Formula  Space group  System  Functional  Remark  Result
SbAsP2  P1  sheet, 1 layer  PBE+D3  doubtful: it includes the strain energy of another functional's geometry  E_form 0.24 eV/atom
NiMo  P4/nmm  (1 0 1) surface, 10.9 Å film  PBEsol  -  density of states N(E) averaged over approximately E_F ± 0.2 eV 1.251 states/eV per atom
Li2GaAlO4  C2/m  (010) surface, 7.2 Å film  PBE  -  γ_surf 1.65 J/m^2
wurtzite CuCl  P63mc  (10-10) surface, 13.2 Å film  PBE  doubtful: the cells may differ in a second way, such as a distortion that only some of them made, so their differences needn't come from the stated change  E_vac − E_VBM 5.36 eV
strontium hydride (SrH₂)  Fm-3m  (1 1 1) surface, 10.2 Å film  PBE  -  slab thickness between the outermost nuclei 8.378 Å; smallest interatomic separation 2.504 Å
SnSi₂Ge₃  Cmc2₁  -  PBE  -  V/N 24.2 Å3/atom
AlNbHfC  P-3m1  zirconium atom occupying a hafnium lattice site, 1 in 8  PBEsol  -  energy of substitution 0.03 eV
TiO2  I41/amd  In substituting for Ti, under +2.4% of biaxial strain in the (001) plane, 1 in 8  PBE  -  total spin magnetic moment of the cell 0.999 μ_B; max. atomic spin moment m_s 0.047 μ_B